| Crystal | Space group | System | Theory | Distance from Pd to its nearest atom (in the bulk) [Å] | Löwdin charge of Pd (in the bulk) [e] |
|---|---|---|---|---|---|
| gold (Au) | Fm-3m, No. 225 | Pd_Au at the 60° 1/2⟨110⟩ dislocation, b = 1/2⟨110⟩, ξ ∥ ⟨110⟩, (111) glide plane, defect repeated periodically every 8.7 Å along the line | GGA-PBEsol | 2.86 | -0.07 |